Formula	Symmetry	Case	Method	Remark	Result
P42/nmc ZrO2 containing 6.25 cation% La, 6.25 cation% Y and compensating vacancies on 3.12% of O sites	-	fully relaxed, single Zr28La2Y2O62 SQS	hybrid DFT (HSE06)	not checked against measurements	shortest axis of the pseudocubic unit cell 5.134 angstrom; middle pseudocubic lattice parameter 5.136 angstrom; longest pseudocubic axis 5.190 angstrom
Si2W	I4/mmm, No. 139	decohesion between adjacent (100) planes, C11b structure, cleaved between layers 1.61 Å apart, both surfaces terminated by W and Si	DFT (r2SCAN)	not checked against measurements	relaxed cleavage energy (sum over both faces, 1×1 cell) 5.77 J/m^2; rigid W_sep (both faces together, unrelaxed) 6.10 J/m^2; peak tensile stress in unrelaxed cleavage 44.9 GPa; crack opening at the maximum of the traction–separation curve 0.6 angstrom; rigid separation energy per cut bond 0.79 eV
gaseous GeMe3(OiPr)	-	name: isopropoxytrimethylgermane	binary-encounter-Bethe (BEB) theory on Hartree-Fock orbitals with an ωB97M-V threshold	not checked against measurements	total electron impact ionisation cross-section at 10 eV 0.116 Å²; total electron impact ionisation cross-section at 12 eV 0.485 Å²; total electron impact ionisation cross-section at 15 eV 1.92 Å²; total electron impact ionisation cross-section at 20 eV 6.67 Å²; total electron impact ionisation cross-section at 30 eV 13.8 Å²; total electron impact ionisation cross-section at 50 eV 19.9 Å²
I-covered C54-TiSi2(111) surface with Si termination (atomic I adlayer)	-	supercell area of 1.36 nm²	optB88-vdW//rev-vdW-DF2	not checked against measurements; the surface itself rearranges	mean formation energy per adsorbate at 6.6 per nm², against I2(g) -1.21 eV; mean formation energy per adsorbate at 7.3 per nm², against I2(g) -1.14 eV
α-cristobalite SiO2(101) with 4.9 single silanols per nm²	-	band of the bend of CH bonded to two C and Hf (mixed with the C-C stretch of CH bonded to two C and Hf; the 3rd highest in wavenumber of 6 such; 2 modes per cell) at the reacting site after the step O-Hf(C5H5)(NMe2)2* → O-HfH(C5H5)(NMe2)* + MeN=CH2 (earlier: HfCp(NMe2)3 binds at O-H and loses NMe2 as HNMe2), 1.6 nm² cell	DFT (PBEsol)	such values missed their lab check in r2SCAN+rVV10; the product may have lower forms	harmonic band position averaged over modes with intensities as weights 1039 1/cm
(Sc, V) co-doped monoclinic ZrO2 (P21/c) with 9.38% Sc and 9.38% V on the cation sites	-	fully relaxed, single Zr26Sc3V3O64 SQS	r2SCAN+rVV10	-	average Born effective charge of Sc 3.97 e; average Born effective charge of Zr 5.37 e; average Born effective charge of V 5.61 e; average Born effective charge of O -2.63 e
amorphous multicomponent oxide with In, Ga and Zn cations in a mole ratio of 4:2:3	-	O atom (bonded to 4 In; 3.58 Å from the defect) at an O vacancy holding one H (charge +1; as H on metal; the missing O was bonded to 1 In, 1 Ga and 1 Zn; nearest metals Ga at 2.0 Å, Zn at 2.0 Å, In at 2.2 Å, In at 3.2 Å and In at 3.3 Å)	DFT (r2SCAN)	not checked against measurements; a learned potential made the glass; includes a lasting rearrangement of the glass; without the cell's charged background, about 0.2 eV higher per unit of positive charge; with the core hole its sign may differ	ΔEB(O 1s, initial state) with respect to the pristine-film O average 0.53 eV; initial-state chemical shift of the O 1s XPS binding energy from the same atom's defect-free value 0.18 eV
dissociative electron attachment to gas-phase Cu(OH)2 forming OH⁻ and Cu(OH)	-	-	B2GP-PLYP-D3(BJ)//ωB97X-D3(BJ)	not checked against measurements; the double hybrid and the other functionals disagree	thermodynamic threshold energy at 0 K 0.55 eV
Si	Fd-3m, No. 227	Pd in an interstitial site at the intrinsic (111) stacking fault, charge state 0, relative to its most stable bulk site	r2SCAN (VASP)	not checked against measurements	E_site at d = 0.1 Å from the fault center (next to 6 Si) -0.140 eV; E_site at d = 1.6 Å from the fault center (next to 8 Si) 0.037 eV; E_site at d = 1.6 Å from the fault center (next to 6 Si) 0.056 eV; E_site at d = 2.7 Å from the fault center (next to 6 Si) -0.058 eV; E_site at d = 11.4 Å from the fault center (next to 4 Si) 0.001 eV
t-phase ZrO2 (space group P42/nmc) with 3.12 cation% Te	-	fully relaxed, single Zr31TeO64 SQS	hybrid DFT (HSE06)	the same calculation in r2SCAN+rVV10 missed its lab check	εr^S (static, mean) 55.1; smallest principal value of εr^S (static) 19.0; median principal value of the static relative permittivity tensor, constant strain 73.1; highest principal static relative permittivity at constant strain 73.4
bare (111)-oriented copper surface	-	surface Cu atom (bonded to 9 Cu, and to I of the adsorbate; level with the adsorbate-free surface's top heavy atom; one of 3 alike) beside reacted HI (split into I (on Cu) and H (on Cu)), surface concentration Γ = 1.14 nm⁻²	r2SCAN+rVV10	other products may be lower	minimum Cu–Cu bond length 2.49 angstrom; max. Cu-Cu bond distance 2.59 angstrom; surface–adsorbate Cu–I bond length 2.65 angstrom
bare Mo(110)	-	MoO2Cl2 adsorbed on a full inhibitor layer of benzenethiol (bound by PhSH → C6H5* + S* + ½ H2; 2.0 per nm²), 1.54 nm² cell, gas at 10 Pa	transition-state theory on r2SCAN+rVV10	not checked against measurements; with estimated vibrations	log10 θeq of the intact molecule at 400 °C, neglecting reactions 0.0